DFT results

We ran ωB97M(2) with measured sublimation enthalpies on the reaction MoO2Cl2(g) + 2/9 (CH3)3CNH2(g) → Mo(s) + 8/9 CO2(g) + 1/9 N2(g) + 2 HCl(g) + 2/9 H2O(g) (remark: the same calculation in ωB97M-V missed its lab check) and found that its heat of reaction at 298 K (ΔH) is 0.92 eV.

When the reaction Ru(CH2CHCH2)2(cod)(g) + 28 O3(g) → Ru(s) + 14 CO2(g) + 11 H2(g) + 28 O2(g) (cod: 1,5-cyclooctadiene) is calculated with ωB97M(2) with measured sublimation enthalpies (remark: the same calculation in ωB97M-V missed its lab check), the heat of reaction at 298 K (ΔH) is -109.70 eV.